Computed values

Calculations on the second intermediate in the aqueous cleavage of the Ta-O bond of TaO(OH)2-OTaO(OH)2 (a cluster model of Ta2O5) by oxalic acid (3 further explicit waters, etchant at 1 mol/L, a path on which the metal first binds the new group; at this point: with the bond whole and a new group other than water on the metal) with ωB97M-V/SMD//B3LYP-D4 yield a WBI of the Ta–O bond to the leaving group of 0.99, an intrinsic atomic orbital (IAO) charge on the Ta center of 2.00 e and a leaving-oxygen IAO charge of -0.77 e.